1. Mg3BaS4 (Pm-3m, no. 221): PET-OMAD-S (machine-learned potential) (remark: doubtful: the cell and its end members may not have kept one structure) enthalpy of mixing ΔH_mix from the Fm-3m end members MgS and BaS 342.8 meV per atom